Calculated properties

m-HfO₂, Fe_Hf, total magnetic moment 5 μB for q = +1 and 4 μB for q = 0 by r2SCAN (remark: the spin is unsure; one charge would lose its carrier to a band; the host also self-traps holes; such energies were too low in their lab check) -> vertical photoionisation energy for hole release from charge state +1 0.90 eV
beta-Si₃N₄ (space group P6₃/m, No. 176), P_Si, total magnetic moment 0 μB for q = -1 and 1 μB for q = -2 by HSE06 (remark: it has rearranged away from the named sites; one charge is never the lowest (negative U); such energies were too low in their lab check) -> vertical absorption energy for exciting an electron from the defect at charge -2 to the conduction band 2.60 eV, vertical emission energy for radiative capture of a hole by the defect in charge state -2 3.16 eV
InGaZnO₄ (indium gallium zinc oxide) (space group P2/m, No. 10), Hf_In-V_O pair, ordered cations, In site: 6 O, ⟨d⟩ = 2.19 Å, O site: 1 Ga + 3 In, ⟨d⟩ = 2.15 Å, M = 1 μB (q = +2) and 0 μB (q = +1), metastable state for q = +1 by HISS (remark: one charge is never the lowest (negative U); the pair isn't bound at some charges; such values missed their lab check) -> vertical absorption energy for exciting an electron from the defect at charge +1 to the conduction band 2.06 eV, vertical emission energy for radiative capture of a hole by the defect in charge state +1 1.98 eV
α-quartz SiO2 (space group P3221), interstitial F next to interstitial H, net spin 1 μB at charge -1 and 0 μB at charge -2 by r2SCAN (remark: one charge is never the lowest (negative U); the pair isn't bound at some charges; such energies were too low in their lab check) -> vertical absorption energy for exciting an electron from the defect at charge -2 to the conduction band 3.97 eV, vertical emission energy for radiative capture of a hole by the defect in charge state -2 2.63 eV